r2SCAN predicts that tetragonal CaCo₄Sn₄Ge₂ (space group I-42m, tetragonal) has a G of 60.1 GPa, a modulus of elasticity of 154 GPa, a Poisson's ratio σ of 0.28, a D_calc of 7.77 g/cm^3, an incompressibility K of 114 GPa and an elastic anisotropy index Aᵁ of 0.97.

r2SCAN predicts that Zr3Ti3CoAs2 (space group P-62m) has a G of 76.6 GPa, a modulus of elasticity of 195 GPa, a Poisson's ratio σ of 0.27, a D_calc of 6.64 g/cm^3, an incompressibility K of 143 GPa and an elastic anisotropy index Aᵁ of 0.52.

r2SCAN gives cubic Ta₆InSb (space group Pm-3, cubic) a G of 42.5 GPa, a modulus of elasticity of 119 GPa, a Poisson's ratio σ of 0.40, a D_calc of 14.9 g/cm^3, an incompressibility K of 190 GPa and an elastic anisotropy index Aᵁ of 2.3.

r2SCAN gives monoclinic CaMgPtGa (space group C2/m, monoclinic) a G of 24.8 GPa, a modulus of elasticity of 65.4 GPa, a Poisson's ratio σ of 0.32, a D_calc of 6.51 g/cm^3, an incompressibility K of 56.2 GPa and an elastic anisotropy index Aᵁ of 2.0.

r2SCAN predicts that ScNiRuSi2 (space group I-4m2) has a G of 86.8 GPa, a modulus of elasticity of 222 GPa, a Poisson's ratio σ of 0.28, a D_calc of 5.93 g/cm^3, an incompressibility K of 169 GPa and an elastic anisotropy index Aᵁ of 0.28.

r²SCAN+rVV10 gives tetragonal Ag₂CdSiTe₄ (space group I-42m, tetragonal) a G of 13.9 GPa, a modulus of elasticity of 38.0 GPa, a Poisson's ratio σ of 0.37, a D_calc of 5.81 g/cm^3, an incompressibility K of 47.8 GPa and an elastic anisotropy index Aᵁ of 0.74.

r2SCAN gives LaCu2Al3 (space group P6/mmm) a G of 65.0 GPa, a modulus of elasticity of 160 GPa, a Poisson's ratio σ of 0.23, a D_calc of 5.45 g/cm^3, an incompressibility K of 98.3 GPa and an elastic anisotropy index Aᵁ of 0.14.

r²SCAN+rVV10 gives KLaSiSe4 (space group P21) a G of 13.5 GPa, a modulus of elasticity of 34.0 GPa, a Poisson's ratio σ of 0.26, a D_calc of 4.31 g/cm^3, an incompressibility K of 23.1 GPa and an elastic anisotropy index Aᵁ of 0.63.

r2SCAN gives monoclinic double perovskite Sr₂YNbO₆ a G of 77.5 GPa, a modulus of elasticity of 198 GPa, a Poisson's ratio σ of 0.28, a D_calc of 5.34 g/cm^3, an incompressibility K of 147 GPa and an elastic anisotropy index Aᵁ of 0.10.

Experimentally, Ba2YCu4O8 (Cmmm) has a density of 6.1 g/cm³ and a bulk modulus of 118 GPa (powder, neutron diffraction). r2SCAN predicts that Ba2YCu4O8 (space group Cmmm) has a G of 50.3 GPa, a modulus of elasticity of 132 GPa, a Poisson's ratio σ of 0.31, a D_calc of 6.15 g/cm^3, an incompressibility K of 112 GPa and an elastic anisotropy index Aᵁ of 1.9.

r2SCAN gives tetragonal GdCoGa₅ (space group P4/mmm, tetragonal) a G of 62.3 GPa, a modulus of elasticity of 153 GPa, a Poisson's ratio σ of 0.23, a D_calc of 7.83 g/cm^3, an incompressibility K of 94.5 GPa and an elastic anisotropy index Aᵁ of 0.06.

r2SCAN predicts that hexagonal Cs₂NaGaF₆ has a G of 20.1 GPa, a modulus of elasticity of 51.7 GPa, a Poisson's ratio σ of 0.28, a D_calc of 4.65 g/cm^3, an incompressibility K of 39.7 GPa and an elastic anisotropy index Aᵁ of 0.09.